Computed values

## a-InGaZnO4 (cooling rate 270 K/ps), O atom (bonded to 1 In and 2 Ga; 3.31 Å from the defect) at interstitial H (charge -1; as a hydroxyl; nearest metals Ga at 2.3 Å, Ga at 2.6 Å, In at 2.9 Å, Ga at 2.9 Å and Zn at 3.0 Å)
HSE06 on r²SCAN geometries results
remark: such values missed their lab check; a learned potential made the glass; metals trap two of the electrons, and in HSE06 such forms are almost never as stable as charge +1; includes a lasting rearrangement of the glass
quadrupole coupling C_Q of ¹⁷O: 5.90 MHz